DFT results

1. La₂Cu₂Sn (space group #65), (010) face: r²SCAN surface energy 1.08 J/m2
2. Tl₃HCl₄ (space group #31): HSE computed least direct gap 3.93 eV, computed band gap with spin-orbit coupling 3.67 eV
3. CrGeSbO6 (space group P42nm): r2SCAN+U bulk modulus 233 GPa
4. TbB₁₂ (space group #225): r²SCAN (remark: 4f moments left out) net magnetic moment 0.00 μB/atom
5. Cu3Ir3S8 (space group R-3m), neutral Cu vacancy: r²SCAN change of the net moment by a vacancy 0.00 μB
6. Y₇BeIn₈Te₁₆ (space group #5): r²SCAN formation energy -1.02 eV/atom
7. CoGaSn (space group #216), F interstitial defect (Fᵢ): r²SCAN (remark: with the framework broken) binding energy of one added F atom 1.42 eV
8. AgNb₂Se₄ (space group #62): r²SCAN density 6.37 g/cm³, energy above competing phases 12 meV/atom, cohesive energy 4.54 eV/atom, states at Fermi level 0.11 per eV per atom
9. AgCuHgSnTe₄ (space group #82): r2SCAN+rVV10 shear modulus 16 GPa, Young's modulus 44 GPa
10. Tl₂SnAs₂O₆ (space group #164): r2SCAN+rVV10 density 7.04 g/cm³, energy above competing phases 17 meV/atom, cohesive energy 4.22 eV/atom
11. Pt₁₅MoSe₁₆ (space group #42): r²SCAN (remark: the magnetic order is undecided) net magnetic moment 0.00 μB/atom
12. In₂HfO₅ (space group #63): r²SCAN bulk modulus 166 GPa
13. C₆H₁₂O₈·H₂O (space group #15): r2SCAN+rVV10 density 1.69 g/cm³, energy above competing phases 511 meV/atom, cohesive energy 4.01 eV/atom
14. Li3OCl (space group Pm-3m): r²SCAN density 2.10 g/cm³, energy above competing phases 25 meV/atom, cohesive energy 3.77 eV/atom
15. ordered V₃Ge₀.₅Si₀.₅ (space group #200), (201) face: GGA-PBEsol work function 4.38 eV
16. CrSbSe4 (space group C2/m): r2SCAN+rVV10 density 5.67 g/cm³, energy above competing phases 18 meV/atom, cohesive energy 3.36 eV/atom, states at Fermi level 0.19 per eV per atom